First-principles data

## K5Na2LiSi8 (P21)
r²SCAN results
volume: 28.8 Å³ per atom